DFT results

r2SCAN meta-GGA gives rhombohedral NaAl(CO3)2 in R3, No. 146 a bulk modulus of 68 GPa. r2SCAN+rVV10 predicts that tetragonal lead tetrafluoride in I4_1/amd, No. 141 has a bulk modulus of 68 GPa.